Task: estimate the DFT (PBEsol) result for Ir2 La2 Li1 Mg1 Si4 (C222).
Answer: atomic volume 18 Å3/atom

Task: estimate the HSE12s result for Cu1 Ni3 Rh3 (Cm) (on the lattice of Co3Ni3Cu).
Answer: density of electronic states g(E) within roughly 0.2 eV on either side of the Fermi level 0.648 states/eV per atom

Task: estimate the r2SCAN meta-GGA result for Mo1 Nb3 Ta2 W6 (Immm) (at 3 GPa).
Answer: atomic volume 16 Å3/atom

Q: What does HSEsol give for Hf2IrGa3 (R-3m)?
A: The calculated electronic band gap is 0.0 eV.

Task: estimate the r2SCAN meta-GGA result for InGeP (R3m).
Answer: atomic volume 23 Å3/atom

Task: estimate the r2SCAN meta-GGA result for Al3 Mg2 Rh1 (R-3m) (at 5 GPa).
Answer: calculated electronic band gap 0.0 eV

Q: What does MS-B86bl give for VW3 (Immm) (-0.8% biaxial strain in the (010) plane)?
A: The density of electronic states g(E) within roughly 0.2 eV on either side of the Fermi level is 0.395 states/eV per atom and the average v_F is 7.198 10⁵ m/s.

Q: What does LAK give for TiMo3Se2Te6 (P3m1)?
A: The density of electronic states g(E) within roughly 0.4 eV on either side of the Fermi level is 0.234 states/eV per atom.

Q: What does r2SCAN meta-GGA give for Mn3GaVSe8 (R3m) (+1% biaxial strain in the (0001) plane) (remark: doubtful)?
A: The density of electronic states g(E) within roughly 0.4 eV on either side of the Fermi level is 0.310 states/eV per atom, the near-E_F spin polarization is 32.48 % and the largest atomic spin magnetic moment is 3.042 μ_B.

Q: What does HSE06 hybrid DFT give for Ca2 Rh1 (I4/mmm)?
A: The atomic volume is 27 Å3/atom.

Task: estimate the HSE06+D3(BJ) result for Mo2ReSnS8 (Pm).
Answer: calculated electronic band gap 0.0 eV

Task: estimate the rVV10 result for C10H8Cl2AgI2N2 (P-1) (-3.6% biaxial strain in the (001) plane).
Answer: atomic volume 13 Å3/atom

Q: What does WC give for Ag1 Bi2 Sn1 Te4 (P2/m) (at 8 GPa)?
A: The density of electronic states g(E) within roughly 0.2 eV on either side of the Fermi level is 0.376 states/eV per atom.

Task: estimate the MACE-MPA-0 (machine-learned potential) result for Cu1 Fe4 Ni1 Pd2 (P4/mmm).
Answer: atomic volume 13 Å3/atom

Task: estimate the r²SCAN+D3(BJ) result for C16H8N2 (P-1) (at 4 GPa).
Answer: m_h* (harmonic average over directions) 1.688 m₀

Task: estimate the HSE06 hybrid DFT result for ordered BaZn0.5Mg0.5 (Imm2).
Answer: formation energy per atom -0.1 eV atom⁻¹